Compound, System, Method, Remark, Bond length d(In-Cl) [Å], Shortest In(adsorbate)–Cu(surface) bond length [Å], d_max(In–Cu_surf) [Å], Height relative to the topmost heavy atom of the surface before adsorption [Å]
bare Cu(111), "In atom (bonded to 3 Cl, and to 3 Cu of the surface) of intact adsorbed InCl3, coverage 1.14 per nm²", r2SCAN+rVV10, "at best metastable, as a reacted form is lower", 2.50, 2.63, 2.64, 2.1